Compound  Space group  System  Method  Remark  Result
ZnSe:Al (F-43m, [Al] = 1.4×10²¹ cm⁻³, 6.25% of the Zn sublattice)  -  periodic neutral impurities, r2SCAN lattice of the undoped host, spin-orbit coupling neglected  LAK on r2SCAN geometries  not checked against measurements  rigid-band Fermi level above the CBM of the pristine host at the same electron density 1.238 eV; D(E_F) for rigid bands of the pure host at matched electron density 6.2e+21 per eV per cm³
diffusion of the pair of substitutional O and a vacancy on N sites along the Σ5 (210)[001] symmetric tilt grain boundary in rock-salt TiN  -  -  GGA-PBEsol  not checked against measurements  defect formation energy at the boundary minus that of the same defect in bulk TiN -0.37 eV
a-SiO_x with x = 1.5 (simulation cell: Si44O66)  -  one N2 molecule, at one cell's bottleneck, in a ring of 7 Si and 7 O atoms, centred 2.27 Å from the nearest atom of the undisturbed glass, closest contact N to O 2.54 Å  rev-vdW-DF2 on r2SCAN+rVV10 geometries  not checked against measurements; the glass is a bond-switching model; a lower site may be missing; the top is approximate, as no saddle converged  diffusion barrier (highest point on the lowest-barrier path through the glass, relative to the lowest-energy site) 1.27 eV
bare (100) face of Si with tilted dimers in p(2×2) periodicity  -  one impact of a neutral 25 eV Xe atom, perpendicular incidence, nominal impact point 0.1 Å from the topmost Si, incidence axis 0.10 Å from Si in the top layer and 1.82 Å from Si 1.4 Å below that layer, T_s = 0 K  RPBE on r2SCAN geometries  not checked against measurements; the slab is thin for this impact; not converged with the k-mesh; one trajectory, not a mean  energy of the relaxed post-impact slab and all outgoing species at rest, relative to the initial slab plus the isolated projectile 5.59 eV
otherwise unpassivated GaP(110) surface  -  reaction C2H5* → C2H5(g) (desorption of a radical) at a surface Ga atom, one P neighbor left uncapped, A_cell = 1.25 nm²  rev-vdW-DF2//r2SCAN+rVV10  not checked against measurements  energy cost of desorption 1.16 eV
amorphous In-Ga oxide (In:Ga = 2:1)  -  O atom (bonded to 2 In and 1 Ga; 3.71 Å from the defect) at interstitial H (charge +1; as a hydroxyl; nearest metals In at 2.5 Å, In at 2.7 Å, Ga at 2.7 Å, In at 2.7 Å and In at 2.9 Å)  LAK on r2SCAN geometries  such values missed their lab check; a learned potential made the glass  NQCC C_Q for ¹⁷O 4.28 MHz
Os2Al3  #139  freestanding 1.42-nm-thick (001)-oriented thin film, 10-atomic-layer slab, Al-terminated on both sides, unrelaxed spacing of 1.26 Å to the subsurface Os layer  RPBE on rescaled r2SCAN geometries  this method missed its lab check on elements' work functions  Φ 3.18 eV
rhombohedral BaTiO3  #160  sodium-for-barium substitution (Na_Ba)  DD-RSH-CAM  a further charge may be stable; this method missed its lab check  highest thermodynamically stable charge state 3 e; q_min (lowest stable charge state) -1 e
HfB2  #191  vacancy-mediated beryllium diffusion, on the Hf sublattice, in a pair with one Hf vacancy  PBEsol on r2SCAN geometries  the same calculation in r2SCAN missed its lab check; may not be converged with the cell's size  activation energy for diffusion with a frozen-in vacancy concentration 4.82 eV
three-Si-backbonded C dangling bond plus OH near the interface between SiO2 and the polar faces of 4H-SiC  -  0.9 Å into the 4H-SiC from its (000-1) carbon-face interface with SiO2 (interface 2)  HISS  one site in one model; the site was built around H, so may be tight; a lower structure may be missing; its depth differs with its charge; not checked against measurements  passivation reaction energy (negative if exothermic) exchanging atoms with O2 molecules and H2 molecules (Fermi level at mid-gap of 4H-SiC) -2.44 eV; passivation energy ΔE_pass with H2O as precursor and 1/2 H2 as by-product (negative = exothermic), E_F at midgap of 4H-SiC 0.32 eV
ordered Hf0.5Zr0.5O2  #65  platinum interstitial (Pt_i)  r2SCAN with HSE06 band edges  a lower state may be missing; such peaks were too low in GaN  peak photon energy emitted if electron capture by the +1 charge state is radiative 1.30 eV
reaction Ru(C2H5)Cp(CO)2* → Ru(cyclo[CCHCHCHCH])(C2H5)(CO)2* + H* on Ru(10-15) precovered with 11.8 H per nm²  -  cell cross-section 1.69 nm^2  harmonic transition-state theory on RPBE//rev-vdW-DF2  only an estimate, as no saddle converged; may be too fast, as any rise to the separated fragments isn't counted; the reactant is unbound in this method, so this means little  log10 k_f(200 °C) in s⁻¹ 5.9; log10 k_f(300 °C) in s⁻¹ 7.0; log10 k_f(400 °C) in s⁻¹ 7.8
amorphous In-Zn oxide (In:Zn = 1:2)  -  Zn atom (bonded to 4 O; to 5 O without the defect; 2.42 Å from the defect) at an O vacancy (charge 0; the missing O was bonded to 3 In and 2 Zn; nearest metals Zn at 1.6 Å, In at 1.9 Å, In at 2.4 Å, Zn at 2.4 Å and In at 2.7 Å)  r2SCAN meta-GGA  such values missed their lab check; a learned potential made the glass; includes a lasting rearrangement of the glass  ⁶⁷Zn quadrupole coupling constant (C_Q) 17.8 MHz; quadrupolar asymmetry 0.80
gaseous ScCl3(py)⁺  -  doublet, cation of: trichloro(pyridine)scandium  ωB97X-D3(BJ)  -  maximum bond angle θ(Cl-Sc-N) 111 degrees
isolated Ru adatom on Pt(111) covered with 0.25 ML of I  -  -  GGA-PBEsol  the adatom is metastable, as it's lower once it enters or rearranges the surface; functionals disagree on its spin; the added element's arrangement is assumed  distance to the closest Pt atom at the energetically most favorable site 2.41 Å; h_ad at the global-minimum site (zero at the clean surface's outermost atom) -0.34 Å; net atomic charge from Bader analysis at the most stable site 0.34 e; unsigned Hirshfeld spin moment of the adatom in its ground-state adsorption site 0.00 Bohr magnetons
hexagonal La2O3  #164  copper-for-lanthanum substitution (Cu_La), total spin moment of 1 μB in the -1 charge state and 0 μB in the -2 charge state  DD-r2SCAN  it has rearranged away from the named sites; one vibration describes it poorly; such values missed their lab check  Huang–Rhys factor in charge state -1, starting from the geometry of charge state -2 59; effective vibrational quantum ħΩ at charge -1 along the generalized coordinate Q between charge states -1 and -2 26 meV; Huang–Rhys factor in charge state -2, starting from the geometry of charge state -1 86; effective vibrational quantum ħΩ at charge -2 along the generalized coordinate Q between charge states -1 and -2 22 meV; emission FWHM at 0 K for electron capture in charge state -1 0.48 eV
amorphous SiO2 with 4.1 F per nm²  -  O atom (bonded to H and P; donating an H bond to F) of intact adsorbed BuPO3H2, coverage 0.69 per nm²  PBEsol ΔSCF on r2SCAN+rVV10 geometries  not checked against measurements; one small patch, and a learned potential made the glass; the surface is metastable, as it has a lower form  core-level O 1s binding-energy shift (relative to O bonded to H and P in gaseous BuPO3H2) 0.85 eV
bare WC(0001), ending in W  -  ordered monolayer of the amine C18H39N (R-NH2 → RNH2*, R = octadecyl)  BEEF-vdW on rev-vdW-DF2 geometries  not checked against measurements; a small difference, which magnifies errors  differential reaction energy per molecule from 3.90 to 4.55 molecules/nm² (negative = favorable) -1.7 eV; differential reaction energy per molecule from 4.55 to 5.47 molecules/nm² (negative = favorable) -1.9 eV
one B atom on free-standing monolayer 1H-WSe2 with two Se vacancies, one in each face and as close as they can be  -  -  HSE06-D3(BJ) on r2SCAN+rVV10 geometries  r2SCAN+rVV10 missed the one such barrier measured; bonds of the sheet break open; only between two bound sites, not for getting free; leaving the opening costs more; partly strain, at r2SCAN+rVV10's lattice constant  sheet-crossing barrier E_b referenced to the landing site 0.49 eV
β-Si3N4(0001) with 6.0 NH2 and 6.0 NH per nm²  -  band of the scissor of NH2 bonded to Si (4 modes per cell) at the reacting site before the step Ru(chd)(CO)3 → Ru(chd)(CO)2* + CO (chd = 1,3-cyclohexadiene), 1.5 nm² cell  GGA-PBEsol  not checked against measurements  IR intensity per cell with the field normal to the surface 120 km/mol
elementary step SiIN(CH3)2* → N(CH3)2* + SiI* over Si/Ti-terminated C54-TiSi2(131) with lattice axes ordered a < b < c  -  -  rev-vdW-DF2  not checked against measurements; a bond is so stretched that an adsorbate may be little more than its pieces  reaction energy relative to isolated adsorbed species, without coadsorbate interactions 0.21 eV
otherwise unpassivated InN(10-10) surface  -  reaction Ga(C2H5)3(g) + NH2* → NH(Ga(C2H5)2)* + C2H6(g) (exchange with a surface group; the two bonds swap partners) at a surface In atom, H* on an N next to the site, 1.61 nm² cell  r2SCAN+rVV10  other bonds change too; the surface rearranged as it relaxed  zero-point correction to the reaction barrier measured from an intermediate state -0.16 eV; ΔZPE of the transition state relative to the separated reactants -0.15 eV; ΔZPE of reaction (separated reactants → separated products) -0.05 eV
Al2O3 film on (0001)-oriented 4H-SiC  -  O vacancy (charge 0; 2.9 Å into the amorphous Al2O3 from the interface at the Si face (0001) of 4H-SiC; nearest its centre are Al at 1.6 Å, Al at 1.7 Å and Al at 2.2 Å) in a stack  PBEsol on HSE06 geometries  atoms' shifts narrowly missed their lab check; one small model of the interface  change in initial-state O 1s binding energy caused by the defect at one atom 2.6 Å from its centre -0.01 eV; defect-induced initial-state O 1s binding-energy shift averaged over 2 atoms 2.7 Å from the defect center -0.07 eV; change in initial-state O 1s binding energy caused by the defect at one atom 2.8 Å from its centre -0.17 eV; change in initial-state Al 2p binding energy caused by the defect at one atom 2.9 Å from its centre -0.02 eV; change in initial-state O 1s binding energy caused by the defect at one atom 2.9 Å from its centre -0.22 eV; change in initial-state O 1s binding energy caused by the defect at one atom 3.0 Å from its centre 0.16 eV
splitting of chemisorbed C2H5 into adsorbed CH3CH and a hydrogen adatom on Al-terminated Ni2Al3(10-11)  -  -  RPBE//rev-vdW-DF2  not checked against measurements  reaction energy relative to isolated adsorbed species, without coadsorbate interactions 0.02 eV